First-principles data

compound	space group	system	theory	remark	result
LuSc5Ta2O14	C2	-	DFT-PBE	doubtful	mean electron mass 2.29 electron masses
HfSiC$_{2}$	R3m, rhombohedral	neutral silicon-on-hafnium antisite, 28 atoms per supercell, pure elements as reference	DFT (LDA)	doubtful: it includes the strain energy of another functional's geometry	defect formation energy 0.30 eV
ordered Ga$_{0.2}$Al$_{0.8}$P$_{0.6}$As$_{0.4}$	Cm, monoclinic	neutral aluminum vacancy (next to 2 As and 2 P), 30-atom simulation cell	DFT-PBE	-	mean outward shift of the defect site's first shell of neighbours -0.130 Å; largest shift of a host atom 0.154 Å
ordered Mg$_{0.2}$Zn$_{0.8}$S(100) surface	Imm2, orthorhombic	7.6 Å thick film	r2SCAN+D4	-	electron affinity 3.20 eV